Simulation summary

formula, space group, method, result
Ge1 La6 Sb2 Se3, C2/m, r²SCAN+rVV10, ρλ along the worst axis 29.1 ×10⁻¹⁶ Ω m²
In1 Pd4 Sc5, P4/mmm, r²SCAN, ρλ along the worst axis 13.3 ×10⁻¹⁶ Ω m²
LaAgIn, P-6m2, r²SCAN, ρλ along the worst axis 32.0 ×10⁻¹⁶ Ω m²; spin polarization of the current 11 %
Bi2 In1 Te4, R-3m, r²SCAN+rVV10, ρλ along the worst axis 40.6 ×10⁻¹⁶ Ω m²
Sb5 Sn1 Y6, C2/m, r²SCAN+rVV10, ρλ along the worst axis 41.5 ×10⁻¹⁶ Ω m²
Ga2 In3 Ni4, C2/m, r²SCAN, ρλ along the worst axis 18.9 ×10⁻¹⁶ Ω m²
Np1 Ru2 Si2, I4/mmm, r²SCAN, ρλ along the worst axis 25.1 ×10⁻¹⁶ Ω m²
Ag2 Br9 Cs3 Sr1, P-3m1, r²SCAN+rVV10, ρλ along the worst axis 210 ×10⁻¹⁶ Ω m²